CuFeCoSnGe [Pmma] | PBEsol (remark: doubtful: the cell and its end members may not have kept one structure) | mixing energy relative to CuFeCoGe2 and CuFeCoSn2 in the Pmma structure: 20.64 meV/atom